rock-salt CsI
functional: DFT-PBEsol
lattice constant a: 7.645 Å
density: 3.862 g/cm³
mean distance to the nearest neighbour: 3.822 Å
mean distance from I to its 6 nearest neighbours: 3.822 Å
measured: a = 7.66 Å (β, rock-salt); CsI (Pm-3m): density 4.51 g/cm³ (298 K, unactivated)